DFT results

At the HSE level, La5As4Bi [I4/mmm] shows a DOS within ~0.2 eV of E_F of 0.041 states/eV per atom. According to AM05, AlCu3Pt4 [I4/mmm] (-2% biaxial strain in the (001) plane) has a DOS within ~0.2 eV of E_F of 0.420 states/eV per atom. At the WC level, MgCu2Au [I-4m2] shows a DOS within ~0.2 eV of E_F of 0.294 states/eV per atom and a mean Fermi speed of 11.08 10⁵ m/s. At the r²SCAN level, V2WC [Cmcm] shows a DOS within ~0.2 eV of E_F of 0.451 states/eV per atom. When TiFeO3 (ilmenite, R-3) is measured, the ordered moment is 4 μB (for Fe). According to LDA, TiFeO3 [R-3c] (remark: not the ground state) has a DOS within ~0.2 eV of E_F of 0.949 states/eV per atom, a spin polarization near the Fermi level of -66.08 % and a maximum spin magnetic moment on a single atom of 3.335 Bohr magnetons. According to GGA-PBEsol, CoMo5Ti2 [Pmmm] (+3% uniaxial strain along [100]) has a DOS within ~0.2 eV of E_F of 0.796 states/eV per atom, a spin polarization near the Fermi level of 8.26 %, a maximum spin magnetic moment on a single atom of 0.856 Bohr magnetons, an elastic strain energy of 10.82 meV/atom and a tension-positive uniaxial stress of 7.627 GPa. According to GGA-PBEsol, Al4NP2Sb [Pm] (on the lattice of Ga4NP2Sb) has a DOS within ~0.2 eV of E_F of 0.165 states/eV per atom. According to GGA-PBEsol, ZrS [F-43m] has a DOS within ~0.2 eV of E_F of 1.070 states/eV per atom, a mean Fermi speed of 3.392 10⁵ m/s and a relative energy vs. the P4/nmm polymorph of 592.1 meV/atom. According to GGA-PBEsol, Ge2SnTe4 [C2/m] has a DOS within ~0.2 eV of E_F of 0.375 states/eV per atom. According to LDA, ZrRh8 [I4/mmm] has a DOS within ~0.2 eV of E_F of 1.407 states/eV per atom. At the GGA-PBEsol level, Ag5Ge [Amm2] shows a DOS within ~0.2 eV of E_F of 0.318 states/eV per atom. According to rev-vdW-DF2, MgZrZn [P4/nmm] (on the lattice of MgZrAg) has a DOS within ~0.2 eV of E_F of 0.694 states/eV per atom. At the GGA-PBEsol level, Cr7Si [Pm-3] shows a DOS within ~0.2 eV of E_F of 0.926 states/eV per atom. According to GGA-PBEsol, PbSnFe [Ima2] (on the lattice of RuSnPb) has a DOS within ~0.2 eV of E_F of 0.939 states/eV per atom, a spin polarization near the Fermi level of -47.78 % and a maximum spin magnetic moment on a single atom of 2.157 Bohr magnetons. According to r²SCAN, Ni3PtBa2 [R-3m] (+2% uniaxial strain along [0001]) has a DOS within ~0.2 eV of E_F of 0.483 states/eV per atom, an elastic strain energy of 1.729 meV/atom and a tension-positive uniaxial stress of 1.392 GPa. At the GGA-PBEsol level, AlCuAg2Se4 [I-4] (+2.4% uniaxial strain along [001]) shows a DOS within ~0.2 eV of E_F of 0.711 states/eV per atom, an elastic strain energy of 0.793 meV/atom and a tension-positive uniaxial stress of 0.529 GPa. According to WC, MoHfCN [P3m1] has a DOS within ~0.2 eV of E_F of 0.382 states/eV per atom. According to WC, Ru3Nb [I4/mmm] has a DOS within ~0.2 eV of E_F of 1.076 states/eV per atom and a mean Fermi speed of 4.352 10⁵ m/s. According to LDA, AgKCl3 [R-3c] (+1.6% biaxial strain in the (0001) plane, other dimensions held) has a DOS within ~0.2 eV of E_F of 0.296 states/eV per atom, an elastic strain energy of 4.270 meV/atom and a mean biaxial stress (tension positive) of 1.741 GPa. At the r²SCAN level, Zn6NSbBi2 [Fm-3m] (remark: doubtful) shows a DOS within ~0.2 eV of E_F of 0.418 states/eV per atom. At the LDA level, bcc aluminum shows a DOS within ~0.2 eV of E_F of 0.420 states/eV per atom and a mean Fermi speed of 16.22 10⁵ m/s. According to r²SCAN, Ni3N2 [R-3c] (on the lattice of Cr3N2) has a DOS within ~0.2 eV of E_F of 1.049 states/eV per atom. According to LDA, ZnAu4Hf [F-43m] has a DOS within ~0.2 eV of E_F of 0.424 states/eV per atom. According to r²SCAN, Ni3CoFe [R3m] (at 4 GPa) has a DOS within ~0.2 eV of E_F of 0.869 states/eV per atom, a spin polarization near the Fermi level of -69.37 % and a maximum spin magnetic moment on a single atom of 2.815 Bohr magnetons.